Simulation summary

AgPt2Se4 (Fd-3m) by r²SCAN+rVV10 => incompressibility 88 GPa
Hg7Cd8ReTe8S8 (P1) by r²SCAN+rVV10 => largest site-resolved magnetic moment 1.40 Bohr magnetons, saturation magnetisation μ_0M_s 0.00 T, energy by which FM order is favored over the best competing order -4 meV per magnetic atom
TlPaO3 (Pm-3m) by DD-r²SCANH with spin-orbit coupling => calculated VBM–CBM gap 4.29 eV
Na2CO3 (P63/mmc) by r2SCAN meta-GGA => calculated VBM–CBM gap 3.98 eV
Cr2SiO4 (Fddd), (001) surface plane by r2SCAN meta-GGA => surface formation energy 1.10 J/m2
Eu7GdEr8Te16 (R-3m) by r²SCAN+rVV10 => E_form -1.71 eV per atom
Mg2HgSe3 (Cmc2_1), neutral Se monovacancy (V_Se), Se-rich by r²SCAN+rVV10 => E_form 2.42 eV
NiSnF4 (C2/c) by HSE06 hybrid DFT => calculated smallest valence-to-conduction band separation at the same k-point 4.31 eV, density ρ 5.18 g/cc, energy above the convex hull of competing phases 39 meV atom⁻¹
AgGaGeSe4 (I-4), (101) surface by r²SCAN+rVV10 => surface formation energy 0.54 J/m2
Tb2NiBi4 (P-4m2) by r²SCAN+rVV10 => E_form -0.65 eV per atom
Y2Nb2C3 (C2/m), (31-1) surface plane by r2SCAN meta-GGA => work function 3.34 eV
ordered HgSe0.8S0.2 (P3m1) by r²SCAN+rVV10 => incompressibility 54 GPa
TiRh18Zn10B8 (P4/mbm) by r2SCAN meta-GGA => modulus of rigidity (G) 86 GPa, modulus of elasticity 227 GPa
Y2C3 (I-43d) by r2SCAN meta-GGA => atomic volume 14.0 Å³ per atom
RbAgHfTe3 (P2_1/m) by r²SCAN+rVV10 => density ρ 6.57 g/cc, energy above the convex hull of competing phases -17 meV atom⁻¹, cohesive energy (E_coh) 3.94 eV per atom
Sr3Ca4PbCo4(PO4)8 (P1) by r²SCAN+U => E_form -2.74 eV per atom